First-principles data

La-doped m-ZrO2 (P21/c), 6.25 cat% La, with 1.56% compensating O vacancies, film constrained in plane to the (001) net of the polar phase, biaxially strained by -2%, own lowest-energy orientation, alloy modeled by one Zr30La2O63 SQS by r2SCAN+rVV10 (remark: not checked against measurements) -> shortest edge of the pseudocubic cell 4.985 Å, middle edge of the pseudocubic cell 5.194 Å, longest edge of the pseudocubic cell 5.368 Å
adsorbed H atom on Ru(0001) by rev-vdW-DF2 -> shortest bond from adsorbate H to surface Ru 1.90 Å
P2O5-SiO2 glass with an atomic ratio Si:P of 8:1 (model composition Si32P4O74), reaction Si-O + HF → Si-F + H-O of one molecule with one Si-O bond, local geometry of one site selected for a low transition state: Si–O 1.62 Å, Si–O–Si 132°, 4 O nearest neighbours at the attacked Si, 2 Si at the leaving O by r2SCAN+rVV10 (remark: not checked against measurements; the glass is a bond-switching model) -> energy of the molecule beside the bond before it reacts (relative to the free gas and the empty glass) -0.64 eV
GeHF2-GeH3 + HF reaction in water (Ge-Ge cleavage, Ge cluster model), explicit solvation by 3 further H2O, 1 mol dm⁻³ etchant, by an associative mechanism by LC-ωPBE-D3(BJ)/SMD//B3LYP-D4 (remark: this method missed its lab check; in ωB97M-V/SMD it lies below a neighboring minimum, so is no barrier from that side) -> Gibbs energy of the first transition state relative to the separated reactants (Ge-F forms and H transfer, 25 °C) 27.5 kJ/mol, Gibbs energy of the third transition state relative to the separated reactants (H transfer, 25 °C) 164.3 kJ/mol
dissociative electron attachment to gas-phase SnCl3I yielding SnCl2I⁻ + Cl by ωB97M-V//ωB97X-D3(BJ) (remark: not checked against measurements) -> thermochemical threshold energy at 0 K -0.52 eV
nitrogen interstitial solute in the (114)[1-10] symmetric tilt grain boundary of WSi2 with the C11b structure, solute concentration at the boundary of 1 atom/0.82 nm² by RPBE (remark: not checked against measurements) -> segregation energy from an interstitial site in bulk WSi2 (negative if bound) (most stable site) -2.17 eV
bare CaO(100), reaction Ca* + Al(CH3)3(g) → [1 Al in Ca's place, with 1 CH3 adsorbed]* + Ca(CH3)2(g) at a top Ca atom (originally bonded to 5 O), 1.37 nm² cell by r2SCAN+rVV10 (remark: not checked against measurements) -> reaction energy of the conversion 2.73 eV
wurtzite Al0.75Sc0.25N with 12.5% Mg on the cation sublattice compensated by V_N on 4.17% of N sites, stress-free, Al30Sc12Mg6N46 SQS supercell, one configuration, monodomain by DFT-HSE06 (remark: not checked against measurements) -> piezoelectric constant e33 2.54 C/m², piezoelectric constant e31 -0.63 C/m², piezoelectric constant e15 -0.22 C/m², piezoelectric constant e31,f of a clamped film -2.21 C/m²